Simulation summary

| crystal | method | d(Ta-Cl) for the reacting bond of reactant 1 [Å] | Mayer bond order in reactant 1 of the Ta–Cl bond involved in the reaction | Hirshfeld charge of Ta in the first reactant [e] | Si–H bond length (reacting bond, second reactant) [Å] | Mayer bond order of the reacting Si-H bond in the second reactant | q(Si) (Hirshfeld, second reactant) [e] |
|---|---|---|---|---|---|---|---|
| TaH3Cl2 + SiH4 → TaH4Cl + SiH3Cl (gas-phase ligand exchange) | ωB97X-D3(BJ) | 2.26 | 1.21 | 0.52 | 1.48 | 0.96 | 0.29 |